DFT results

r2SCAN run on BaSmO(BO3) (P-6m2) finished: hydrostatic piezoelectric coefficient d_h = 0.0 pC/N, maximum shear-mode piezoelectric charge coefficient = 26.8 pC/N, largest squared coupling factor of the thickness-shear mode = 14.0 %
HSE06 run on potassium metatitanate (K2TiO3) (Cmc21) finished: calculated lowest direct bandgap = 5.57 eV